First-principles data

Within r²SCAN, Ag2AlGaTe4 (I-4) is found to have a heat of formation of -0.40 eV per atom.
LaSiGeTaO₈ (I-4m2, #119) was studied in GGA-PBEsol, where its heat of formation equals -2.66 eV per atom.
Sr3Sn2O7 (Cmcm) was studied in GGA-PBEsol, where its heat of formation equals -2.44 eV per atom.
Within r2SCAN+D3(BJ)-ATM, an ultrathin sheet of BiSbSeTe₂ (C2/m, #12) (1 monolayer) (remark: doubtful: it includes the strain energy of another functional's geometry) is found to have a heat of formation of -0.22 eV per atom.